First-principles data

Crystal	Symmetry	System	Functional	Remark	Result
IrCu3	Cmmm	-	AM05	-	density of electronic states g(E) within roughly 0.2 eV on either side of the Fermi level 0.558 states/eV per atom; Fermi-surface average of v_F 5.071 10⁵ m/s
OsTl2Cl3Br3	#42	-	DFT-PBE	-	density of electronic states g(E) within roughly 0.2 eV on either side of the Fermi level 0.490 states/eV per atom; degree of spin polarisation around E_F -99.19 %; maximum local spin moment 1.411 Bohr magnetons
TlCu2Se2	#139	+2.4% biaxial strain in the (100) plane	r2SCAN+rVV10	-	density of electronic states g(E) within roughly 0.2 eV on either side of the Fermi level 0.443 states/eV per atom
Nb3Mo3CuAl	R3	+1.2% shear strain between [11-20] and [0001]	DFT-PBEsol	-	density of electronic states g(E) within roughly 0.2 eV on either side of the Fermi level 1.027 states/eV per atom; strain energy 0.698 meV atom⁻¹; τ_shear 1.240 GPa
face-centered cubic copper	-	+0.8% biaxial strain in the (001) plane	DFT-PBE	-	density of electronic states g(E) within roughly 0.2 eV on either side of the Fermi level 0.306 states/eV per atom; Fermi-surface average of v_F 10.86 10⁵ m/s; strain energy 0.740 meV atom⁻¹
V3S4Se2	P-3m1	+1.5% uniaxial strain along [11-20], other dimensions held	DFT (LDA)	doubtful	density of electronic states g(E) within roughly 0.2 eV on either side of the Fermi level 0.788 states/eV per atom
WNbSe4	-	sheet, +0.5% biaxial strain in its plane	vdW-DF	-	density of electronic states g(E) within roughly 0.2 eV on either side of the Fermi level 0.548 states/eV per atom
Ru2MoTi	#123	+1% uniaxial strain along [001]	DFT-PBE	-	density of electronic states g(E) within roughly 0.2 eV on either side of the Fermi level 0.780 states/eV per atom; Fermi-surface average of v_F 4.309 10⁵ m/s; uniaxial stress σ (positive in tension) 1.948 GPa